{"compound": "Sr₂NiTaO₆", "space_group": "#225", "system": "spins alternating (001) planes", "method": "r²SCAN", "electronic DOS in a window of about ±0.4 eV centered on the Fermi energy [states/eV per atom]": 0.147, "highest spin magnetic moment among all atomic sites [μ_B]": 1.025, "E − E(FM start) [meV per Ni atom]": -1.47}
{"compound": "Hf₄CoP", "space_group": "#124", "method": "LAK", "electronic DOS in a window of about ±0.4 eV centered on the Fermi energy [states/eV per atom]": 0.810}
{"compound": "IrCo₂PdGa₄", "space_group": "#12", "system": "C2/m order", "method": "GGA-PBEsol", "electronic DOS in a window of about ±0.4 eV centered on the Fermi energy [states/eV per atom]": 0.550, "degree of spin polarisation around E_F [%]": 2.41, "highest spin magnetic moment among all atomic sites [μ_B]": 0.583, "total-energy difference E − E(ordered R3̄m) [meV/atom]": 0.270}
{"compound": "MoAu₅", "space_group": "#10", "system": "+1.6% biaxial strain in the (001) plane", "method": "GGA-PBEsol", "electronic DOS in a window of about ±0.4 eV centered on the Fermi energy [states/eV per atom]": 0.767, "highest spin magnetic moment among all atomic sites [μ_B]": 1.341, "energy relative to the unstrained structure [meV/atom]": 1.840, "average in-plane normal stress (+ tensile, − compressive) [GPa]": 1.192}
{"compound": "Mo₃VS₈", "space_group": "#187", "system": "at 3 GPa", "method": "r2SCAN+rVV10", "electronic DOS in a window of about ±0.4 eV centered on the Fermi energy [states/eV per atom]": 0.106, "degree of spin polarisation around E_F [%]": -49.41, "highest spin magnetic moment among all atomic sites [μ_B]": 0.927}
{"compound": "BaSrMg₅Hg₅", "space_group": "#47", "system": "on the lattice of BaSrMg5Ag5", "method": "BEEF-vdW", "electronic DOS in a window of about ±0.4 eV centered on the Fermi energy [states/eV per atom]": 0.498}
{"compound": "Mo₄ZrSTe₉", "space_group": "#8", "method": "HSE", "electronic DOS in a window of about ±0.4 eV centered on the Fermi energy [states/eV per atom]": 0.211}
{"compound": "Ta₅WCo₆", "space_group": "#71", "system": "on the lattice of Ta5WMo6", "method": "HSE", "electronic DOS in a window of about ±0.4 eV centered on the Fermi energy [states/eV per atom]": 0.372, "degree of spin polarisation around E_F [%]": 39.76, "highest spin magnetic moment among all atomic sites [μ_B]": 2.019}
{"compound": "Nb4O5", "space_group": "P42/nmc", "system": "+2.4% biaxial strain in the (100) plane, other dimensions held", "method": "MS2", "electronic DOS in a window of about ±0.4 eV centered on the Fermi energy [states/eV per atom]": 0.348}
{"compound": "Ca₂GdIn₉", "space_group": "#139", "method": "rVV10+U", "electronic DOS in a window of about ±0.4 eV centered on the Fermi energy [states/eV per atom]": 0.486, "degree of spin polarisation around E_F [%]": 0.00, "highest spin magnetic moment among all atomic sites [μ_B]": 7.200}
{"compound": "PtPd₂Cu₉", "space_group": "#139", "system": "I4/mmm order with 56% unlike pairs", "method": "r²SCAN", "electronic DOS in a window of about ±0.4 eV centered on the Fermi energy [states/eV per atom]": 0.356, "total-energy difference E − E(ordered P4/mmm) [meV/atom]": -2.076}
{"compound": "Ca₃Ta₂O₃S₄", "space_group": "#173", "method": "GGA-PBEsol", "remark": "doubtful: the average over energy may be far from the value at the Fermi level itself, and can even change the other way", "electronic DOS in a window of about ±0.4 eV centered on the Fermi energy [states/eV per atom]": 0.274}